Computed values

Task: estimate the r²SCAN result for the perovskite BaZrS₃(100) surface (thickness t = 3.5 Å).
Answer: γ_surf 0.89 J/m2

Task: estimate the r²SCAN+rVV10 result for the tetragonal LiFeAs(100) surface (space group P4/nmm, tetragonal) (thickness t = 5.6 Å) (remark: doubtful: it includes the strain energy of another functional's geometry).
Answer: γ_surf 1.66 J/m2